DFT results

| compound | space group | case | theory | result |
|---|---|---|---|---|
| Ga3MgY4 | P4/mmm | - | PET-OMat-S (machine-learned potential) | volume per atom 23.7 Å³/atom |
| AlGaO2S2Zn | C2 | biaxially strained by -1% in the (001) plane | r²SCAN | wavenumber of the lowest-lying optical phonon at the Brillouin zone centre (negative if imaginary) 108.3 cm-1 |
| CdHgMgSe3 | P3m1 | - | PBEsol | bulk modulus 50 GPa |
| Cd2Rb2S4Sr | C2/m | biaxially strained by +2% in the (001) plane | DD-RSH-CAM | calculated lowest direct bandgap 3.527 eV |